Ba2AuN (R3m, #160) by HISS => calculated band gap 1.5 eV
MnHfSb2 (P-3m1) by BLYP => calculated band gap 0.0 eV
RbCa2Cl5 (100) surface (Immm, #71), 4.2 Å film by HSE06 => calculated band gap 5.9 eV
Ba3CaMg (Cmcm), (001) surface, 12.5 Å film by HSEsol => calculated band gap 0.0 eV
CrIr (100) surface (Cmmm, #65), 11.4 Å film by PBEsol => calculated band gap 0.0 eV
Ba2Pd6CuP (10-10) surface (R-3m, #166), 7.8 Å film by HISS => calculated band gap 0.0 eV
KNa5P2 (P-6m2) by HSE06@PBE => calculated band gap 0.8 eV
Y5AuSe4 (100) surface (I4/m, #87), 13.6 Å film by HSE06 => calculated band gap 0.0 eV
Co2Ni2PdPt5Cu6 (P1) by PBEsol => calculated band gap 0.0 eV
Au4InSn2 (010) surface (Pbam, #55), 5.2 Å film by r2SCAN => calculated band gap 0.0 eV
Sb3AsSe6 (P2_1/m, #11), nanosheet, 2 layers by HISS => calculated band gap 1.0 eV
Mg3Y2Co2 (P2/m, #10) by r2SCAN+rVV10 => calculated band gap 0.0 eV
BaMo2O6 (C2/m, #12) by r2SCAN+rVV10 => calculated band gap 1.7 eV
BaSrPd2Pb6 (Amm2) by HSE06 => calculated band gap 0.0 eV
Ti6Co7 (10-11) surface (R-3m, #166), 8.1 Å film by r2SCAN (remark: doubtful) => calculated band gap 0.0 eV
SrCaAuN (001) surface (Cmcm, #63), 9.8 Å film by PBEsol => calculated band gap 0.0 eV
SrAgTeBr (P4/nmm, #129) by r2SCAN => calculated band gap 1.7 eV
Ag5Cu3 (I4mm, #107) by PBEsol => calculated band gap 0.0 eV
La2PdRh (Pm, #6) by GAM (remark: doubtful: it relaxed to a cell whose proportions differ from the given one's by over 8%) => calculated band gap 0.0 eV
LiAg4Cu (Amm2) by PBEsol => calculated band gap 0.0 eV
Mn3PtS8 (R-3m) by r2SCAN+rVV10 => calculated band gap 0.3 eV
Sc2PdCu2 (I4/mmm, #139) by r2SCAN => calculated band gap 0.0 eV
α-gallium oxide (0001) surface (R-3c, #167), 9.0 Å film by HSE06@PBE => calculated band gap 4.5 eV [experiment: bulk Ga2O3 (α, corundum, R-3c): band gap 5.1 eV]
epsilon-Fe3Ge (10-11) surface, 6.0 Å film by r2SCAN => calculated band gap 0.0 eV
TaTi2O6 (001) surface (P4_2/mnm, #136), 4.5 Å film by HSEsol => calculated band gap 2.0 eV
PtGaGe (110) surface (F-43m, #216), 8.4 Å film by HSE12s+SOC => calculated band gap 0.0 eV
SrTe2 (100) surface (I4/mcm, #140), 13.8 Å film by r2SCAN+SOC => calculated band gap 1.1 eV
Fe4PdNi7 (001) surface (P-1, #2), 18.4 Å film by HSE06 => calculated band gap 0.0 eV
SrPtZn (100) surface (P4/nmm, #129), 8.7 Å film by rev-vdW-DF2 => calculated band gap 0.0 eV
PbCdBr2I2 (C2/m, #12), nanosheet, 3 layers by N12 => calculated band gap 2.5 eV
RbCrVCl6 (11-20) surface (P312, #149), 12.4 Å film by r2SCAN+rVV10 => calculated band gap 0.2 eV
InGa3As2P2 (Pmm2) by PBEsol => calculated band gap 0.6 eV